First-principles data

Ag2Au5Pd5 (C2/m, monoclinic) / r2SCAN meta-GGA / elastic constant C46: -0.6 GPa
InZr2 (P6_3/mmc, hexagonal) / r2SCAN meta-GGA / elastic constant C11: 177 GPa / elastic constant C12: 95.9 GPa / elastic constant C13: 48.6 GPa / elastic constant C33: 200 GPa / elastic constant C44: 49.7 GPa
F2O3Sr4 (C2/m, monoclinic) / r2SCAN meta-GGA / elastic constant C46: -7.5 GPa
Cl6LiW (P1, triclinic) / r²SCAN+U+rVV10 / elastic constant C24: -2.7 GPa / elastic constant C25: 0.9 GPa / elastic constant C26: -2.7 GPa / elastic constant C34: -2.4 GPa / elastic constant C35: -3.4 GPa / elastic constant C36: 0.5 GPa
Ga3Ge2Y2 (C2/m, monoclinic) / r2SCAN meta-GGA / elastic constant C44: 67.8 GPa / elastic constant C55: 49.5 GPa / elastic constant C66: 47.2 GPa / elastic constant C15: 7.4 GPa / elastic constant C25: -1.5 GPa / elastic constant C35: 5.6 GPa
Bi3CrSe6 (P2_1/m, monoclinic) / r²SCAN+rVV10 / elastic constant C46: -9.7 GPa
Fe2MnZn6 (C2/m, monoclinic) / r2SCAN meta-GGA / elastic constant C46: -25.2 GPa
FHoMoO4 (P2_1/c, monoclinic) / r2SCAN meta-GGA / elastic constant C11: 155 GPa / elastic constant C12: 69.7 GPa / elastic constant C13: 65.3 GPa / elastic constant C22: 151 GPa / elastic constant C23: 62.1 GPa / elastic constant C33: 164 GPa
La3Pt8Ge3 (C2/m) / r2SCAN meta-GGA / elastic constant C46: 9.4 GPa
Zr2OS3 (C2/m) / r2SCAN meta-GGA / elastic constant C46: 5.5 GPa
Co3VZn2 (Cmmm, orthorhombic) / r2SCAN meta-GGA / elastic constant C11: 334 GPa / elastic constant C12: 46.4 GPa / elastic constant C13: 119 GPa / elastic constant C22: 329 GPa / elastic constant C23: 118 GPa / elastic constant C33: 251 GPa
C12H22Co5O14 (P-1, triclinic) / r²SCAN+rVV10 / elastic constant C24: 1.4 GPa / elastic constant C25: 0.6 GPa / elastic constant C26: 1.8 GPa / elastic constant C34: 22.2 GPa / elastic constant C35: -53.6 GPa / elastic constant C36: -7.0 GPa
BaMnP2O7 (P21/c) / r²SCAN+U / elastic constant C44: 27.6 GPa / elastic constant C55: 36.9 GPa / elastic constant C66: 44.1 GPa / elastic constant C15: 10.4 GPa / elastic constant C25: 12.2 GPa / elastic constant C35: 0.7 GPa
Ca2Ge4La (Immm, orthorhombic) / r2SCAN meta-GGA / elastic constant C11: 121 GPa / elastic constant C12: 38.7 GPa / elastic constant C13: 25.5 GPa / elastic constant C22: 107 GPa / elastic constant C23: 30.9 GPa / elastic constant C33: 104 GPa
O8P2RuSr (C2/m, monoclinic) / r2SCAN meta-GGA / elastic constant C44: 58.9 GPa / elastic constant C55: 44.0 GPa / elastic constant C66: 47.3 GPa / elastic constant C15: -19.9 GPa / elastic constant C25: -22.7 GPa / elastic constant C35: -13.0 GPa
CaPtSr (Pnma, orthorhombic) / r2SCAN meta-GGA / elastic constant C44: 24.6 GPa / elastic constant C55: 17.5 GPa / elastic constant C66: 25.0 GPa